Sr4Bi2O [I4mm] | r2SCAN+rVV10 | elongation of the Wulff shape: 1 | mean surface energy of the equilibrium morphology: 0.661 J/m²
Fe3Co4Ge [P4/mmm] | r2SCAN meta-GGA | elongation of the Wulff shape: 1 | equilibrium morphology flatness: 1.01 | mean surface energy of the equilibrium morphology: 2.413 J/m² | E_form (5 nm NP): 0.014 eV/atom | Wulff crystal sphericity: 0.95
Zn4MnIn2Te8 [I-4m2] | r2SCAN+rVV10 | elongation of the Wulff shape: 1.02 | equilibrium morphology flatness: 1 | fraction of the Wulff shape covered by the predominant {hkl} family: 65 % | mean surface energy of the equilibrium morphology: 0.39 J/m² | E_form (5 nm NP): -0.391 eV/atom | Wulff crystal sphericity: 0.90
FePd5 [Cmmm] | r2SCAN meta-GGA | elongation of the Wulff shape: 1.01 | equilibrium morphology flatness: 1.06 | mean surface energy of the equilibrium morphology: 1.657 J/m² | E_form (5 nm NP): 0.058 eV/atom | Wulff crystal sphericity: 0.94